DFT results

PBEsol on HSE06 geometries run on α-quartz silica, silver incorporated on the silicon sublattice (Ag_Si), charge -2, spin 1/2, about C2 symmetry, nucleus: O with 1 Si at 1.56 Å and 1 Ag at 1.99 Å, 1.99 Å from the atom with the most spin, mean of 2 alike (remark: the sign means little, as η is near 1) finished: ¹⁷O NQCC = -3.55 MHz
PBEsol on HSE06 geometries run on bixbyite indium oxide, vacancy–gallium defect pair (V_In–Ga_In), charge 0, spin 1/2, on the In site with 6 O at a mean 2.19 Å and the In site with 6 O at a mean 2.19 Å, about C1 symmetry, nucleus: O with 1 O at 1.31 Å and 2 In at 2.44 to 2.47 Å, 1.31 Å from the atom with the most spin (remark: the sign means little, as η is near 1) finished: ¹⁷O NQCC = -13.4 MHz
r2SCAN on HSE06 geometries run on HfO2 (space group Pca21), C on O's site, charge +1, spin 1/2, on the O site with 4 Hf at a mean 2.18 Å, about C1 symmetry, nucleus: O with 1 C at 1.44 Å and 4 Hf at 2.13 to 2.74 Å, 1.44 Å from the atom with the most spin (remark: the electron may be partly the host's own) finished: ¹⁷O NQCC = -7.98 MHz, site spin magnetisation (Voronoi-cell integration) = 0.101 electrons
r2SCAN on HSE06 geometries run on MgO (magnesium oxide), hydrogen–hydrogen defect pair (Hᵢ–Hᵢ), charge +1, spin 1/2, about D2h symmetry, nucleus: O with 6 Mg at 2.07 to 2.16 Å, 3.07 Å from the atom with the most spin, mean of 4 alike (remark: this charge is never the stable one) finished: ¹⁷O NQCC = -0.21 MHz, site spin magnetisation (Voronoi-cell integration) = 0.014 electrons
PBEsol on HSE06 geometries run on rutile titanium dioxide, hydrogen–hydrogen defect pair (Hᵢ–Hᵢ), charge 0, spin 1, about C1 symmetry, nucleus: O with 3 Ti at 1.87 to 2.02 Å, 2.02 Å from the atom with the most spin, mean of 2 alike (remark: the sign means little, as η is near 1) finished: ¹⁷O NQCC = 0.93 MHz
r2SCAN on HSE06 geometries run on hafnon (hafnium silicate), phosphorus incorporated on the silicon sublattice (P_Si), charge -2, spin 1/2, about C1 symmetry, nucleus: O with 1 Si at 1.67 Å and 2 Hf at 2.10 to 2.12 Å, 2.72 Å from the atom with the most spin (remark: this charge is never the stable one) finished: ¹⁷O NQCC = -2.19 MHz, site spin magnetisation (Voronoi-cell integration) = 0.013 electrons
DD-PBE0 on HSE06 geometries run on beta-gallium oxide, copper incorporated on the gallium sublattice (Cu_Ga), charge -1, spin 1/2, on the Ga site with 6 O at a mean 2.00 Å, about C1 symmetry, nucleus: O with 2 Ga at 1.80 to 1.89 Å and 1 Cu at 2.05 Å, 2.05 Å from the atom with the most spin (remark: the sign means little, as η is near 1) finished: ¹⁷O NQCC = -4.54 MHz
r2SCAN on HSE06 geometries run on 4H-silicon carbide, oxygen–fluorine defect pair (Oᵢ–F_C), 4H polytype, charge 0, spin 1/2, on the quasi-cubic site of C, about Cs symmetry, nucleus: O with 2 Si at 1.64 to 1.65 Å, part of the defect, 2.79 Å from the atom with the most spin (remark: probably depends on the cell's size) finished: ¹⁷O NQCC = -5.96 MHz, site spin magnetisation (Voronoi-cell integration) = 0.021 electrons
r2SCAN on HSE06 geometries run on InGaZnO₄ (IGZO) (space group P2/m, No. 10), cobalt incorporated on the gallium sublattice (Co_Ga), Ga and Zn ordered in rows, charge 0, spin 2, about Cs symmetry, nucleus: O with 1 Co at 1.87 Å, 1 Ga at 1.89 Å and 1 Zn at 2.01 Å, 1.87 Å from the atom with the most spin, mean of 2 alike finished: ¹⁷O NQCC = 4.24 MHz, site spin magnetisation (Voronoi-cell integration) = 0.216 electrons
r2SCAN on HSE06 geometries run on alpha-alumina, magnesium incorporated on the aluminum sublattice (Mg_Al), charge +1, spin 1, about C1 symmetry, nucleus: O with 4 Al at 1.87 to 2.02 Å, 2.48 Å from the atom with the most spin finished: ¹⁷O NQCC = -1.23 MHz, site spin magnetisation (Voronoi-cell integration) = 0.163 electrons
r2SCAN on HSE06 geometries run on hexagonal lanthanum oxide (space group P3̄m1, No. 164), oxygen interstitial (Oᵢ), charge -1, spin 1/2, about C2h symmetry, nucleus: O with 6 O at 2.45 to 2.63 Å and 6 La at 2.65 to 2.69 Å, part of the defect and with the most spin (remark: this charge is never the stable one) finished: ¹⁷O NQCC = -12.8 MHz, site spin magnetisation (Voronoi-cell integration) = 0.708 electrons
r2SCAN on HSE06 geometries run on ZnO (zinc oxide), antimony incorporated on the zinc sublattice (Sb_Zn), charge +2, spin 1/2, about C3v symmetry, nucleus: O with 1 Sb at 1.99 Å and 3 Zn at 2.08 to 2.10 Å, 1.99 Å from the atom with the most spin, mean of 3 alike (remark: this charge is never the stable one) finished: ¹⁷O NQCC = -3.76 MHz, site spin magnetisation (Voronoi-cell integration) = 0.138 electrons
PBEsol on HSE06 geometries run on monoclinic zirconia (space group P2₁/c, No. 14), hydrogen–nitrogen defect pair (Hᵢ–N_O), charge +1, spin 1/2, on the O site with 3 Zr at a mean 2.09 Å, about C1 symmetry, nucleus: O with 3 Zr at 2.05 to 2.20 Å, 2.64 Å from the atom with the most spin (remark: this charge is never the stable one; the sign means little, as η is near 1) finished: ¹⁷O NQCC = -1.60 MHz
r2SCAN on HSE06 geometries run on HfZrO4 (space group Pc), vacancy of Hf next to a vacancy of O, polar orthorhombic phase, Hf and Zr in alternate (001) planes, charge -1, spin 1/2, on the O site with 2 Hf and 1 Zr at a mean 2.11 Å, about C1 symmetry, nucleus: O with 2 Zr at 2.04 to 2.15 Å and 1 Hf at 2.07 Å, 2.72 Å from the atom with the most spin (remark: this charge is never the stable one) finished: ¹⁷O NQCC = 1.92 MHz, site spin magnetisation (Voronoi-cell integration) = 0.019 electrons
r2SCAN on HSE06 geometries run on Si2N2O (space group Cmc21), O on N's site next to a vacancy of Si, charge -2, spin 1/2, about C1 symmetry, nucleus: O with 2 Si at 1.63 to 1.67 Å, 2.63 Å from the atom with the most spin finished: ¹⁷O NQCC = -5.76 MHz, site spin magnetisation (Voronoi-cell integration) = 0.009 electrons
r2SCAN on HSE06 geometries run on zircon (ZrSiO₄), silicon vacancy (V_Si), charge -1, spin 1/2, about C1 symmetry, nucleus: O with 1 Si at 1.63 Å and 2 Zr at 2.17 to 2.23 Å, 2.67 Å from the atom with the most spin (remark: the state is in doubt) finished: ¹⁷O NQCC = -2.38 MHz, site spin magnetisation (Voronoi-cell integration) = 0.020 electrons